With DFT-r2SCAN, we obtain for the (100) face of manganese gallium nitride MnGa₃₅N₃₆ (Cm) (remark: may be polar) a γ_surf of 1.8 J/m².
Calculations on the barium iron oxide Ba₃Fe₂O₆ (P2₁/c) with DFT-r2SCAN yield an area-weighted mean surface energy from the Wulff construction of 0.53 J/m², an area fraction of the dominant facet family in the Wulff shape of 41 %, a flatness of the Wulff polyhedron of 1.436, an elongation of the crystal's equilibrium form of 1.09, a particle sphericity from the Wulff construction of 0.86 and a ΔE_f (5 nm particle) of -2.308 eV per atom.